DFT results

[HSE] Ag2CuMg (I-4m2), neutral Mg vacancy (VMg), 36-atom simulation cell, with respect to the elemental phases (remark: doubtful: it includes the strain energy of another functional's geometry): E_form = 1.53 eV
[GGA-PBEsol] NiRh2Ti (P4/mmm), Pd atom occupying a Ni lattice site (PdNi), 1 out of 8: substitution energy E_sub = -0.02 eV
[r2SCAN+rVV10] melilite-type Ba2FeGe2O7, Al atom occupying a Ge lattice site (AlGe), 1 out of 8: total magnetization of the cell = 17 μ_B, maximum site-projected spin moment = 3.568 μ_B
[HSE] AgCoF4(0 1 0) (Cmmm), 7.2 Å slab (remark: not the ground state): calculated band-gap energy = 2.79 eV
[HSE] Mg2O8Si3(1 1 0) (C2/m), 4.7 Å slab: E_vac − E_VBM = 8.93 eV
[mBEEF] AgCu2Al4 (R-3m), Zn substituting for Al (next to 12 Al), 1 in 16 (remark: doubtful: it includes the strain energy of another functional's geometry): substitution energy E_sub = 0.01 eV
[PBEsol+DMFT] cubic perovskite SrFeO3 (Pm-3m), Rh substituting for Sr, 1 in 7: maximum long-time d-shell magnetic moment in the paramagnetic phase = 3.984 μ_B, largest instantaneous d-shell magnetic moment = 4.114 μ_B
[GGA-PBEsol] Hf2PdSi2 (C2/m): calculated band-gap energy = 0.00 eV
[HSE] Cu2GaTe4Zn (I-42m), neutral Cu-on-Zn antisite (CuZn), 32-atom simulation cell, with respect to the elemental phases (remark: doubtful: it includes the strain energy of another functional's geometry): E_form = 1.09 eV
[HSE] ZrSn2O6 (P-31m), neutral O vacancy, 27-atom cell, from the pure elements (remark: doubtful: it includes the strain energy of another functional's geometry): E_form = 4.20 eV
[r2SCAN+D3(BJ)] ZrPdIn2 (P4/mmm): DOS near E_F (about ±0.2 eV) = 0.375 states/eV per atom, average v_F = 6.520 10⁵ m/s
[r²SCAN] MgSiTe4Tl2(1 0 0) (I-42m), 4.2 Å slab: electron affinity χ = 4.30 eV
[TASK] ordered Cs0.5K0.5ZnAs (P-3m1): effective mass of electrons = 0.11 mₑ
[EAM (force field)] MoTa3 (P21/m): volume per atom = 17.4 Å^3/atom
[GGA-PBEsol] SrPd12 (Immm), neutral Pd vacancy (site 1 of 3), 26-atom cell, Pd-rich: E_form = 1.35 eV
[revTPSS] NiAs-type MgTe(11-20) (P63/mmc), 8.4 Å slab (remark: doubtful: it includes the strain energy of another functional's geometry): surface formation energy = 0.36 J/m²
[r²SCAN] N4OTi8 (P-4m2), C atom occupying a N lattice site (CN) (site 2 of 3), 1 out of 8: DOS near E_F (about ±0.4 eV) = 0.572 states/eV per atom
[MACE-MPA-0+D3(BJ) (machine-learned potential)] BrGaS (Pmn21) (remark: without LO-TO splitting): highest optical phonon frequency at Γ = 347 1/cm
[r²SCAN] Cu7LaO12 (Im-3), neutral La-on-Cu antisite (LaCu) (6-fold site), 40-atom simulation cell, with respect to the elemental phases: E_form = -4.26 eV
[GGA-PBEsol] BaZn (Pm-3m): volume per atom = 31.7 Å^3/atom
[OFR2] CRu3Zr (Pm-3m), Ti atom occupying a Zr lattice site (TiZr), 1 out of 8: DOS near E_F (about ±0.4 eV) = 0.338 states/eV per atom
[r²SCAN] MgPb4Se5 (C2/m), Li atom occupying a Pb lattice site (LiPb) (site 1 of 2), 1 out of 12 (remark: doubtful): substitution energy E_sub = -0.49 eV
[r²SCAN] FeNi4Pt3(0 1 0) (Immm), 5.6 Å slab: avg. NN distance r_NN = 2.541 angstrom, slab thickness between the outermost nuclei = 3.892 angstrom, minimum interatomic distance = 2.480 angstrom
[LAK] ordered Zr0.5Ti0.5NbMn4 (P3m1) (remark: doubtful: the cells may be in different spin or electronic states, so their differences needn't come from the stated change): DOS near E_F (about ±0.4 eV) = 1.292 states/eV per atom
[GGA-PBEsol] Al5AsGaP5 (R3): formation energy from the elements = -0.51 eV/atom
[HISS] Au4CaSc, (110) film, thickness ~10 Å, Ag replacing the outermost Au atoms: calculated band-gap energy = 0.00 eV
[r²SCAN] As6Ga5GeIn2P2 (P1), pair in the close arrangement (remark: doubtful: the reference from which the result counts may be unsound): energy of the pair relative to the two isolated defects = -0.077 eV
[SevenNet-l3i5 (machine-learned potential)] ordered Hf0.8Ti0.2N (I4/m): elastic stiffness c44 = 94.23 GPa, Poisson's ratio ν_H in the Hill approximation = 0.302, v_L (polycrystal) = 5.842 km/s, transverse wave speed c_T in a polycrystalline solid = 3.112 km/s, Debye temperature Θ_D from the average sound velocity = 460.7 K
[optB86b-vdW] CaMnFeSi2 (I-4m2): net magnetization = 0.66 μ_B/atom
[r²SCAN] La3N6W2 (I4/mmm), neutral interstitial B atom (B_i), supercell of 33 atoms: DOS near E_F (about ±0.4 eV) = 0.253 states/eV per atom
[r²SCAN] Co2Pt2NiAl (P4mm): maximum site-projected spin moment = 2.184 μ_B
[r2SCAN+SOC] LaP2Rh2(1 0 0) (P4/nmm), 8.3 Å slab: DOS near E_F (about ±0.2 eV) = 0.382 states/eV per atom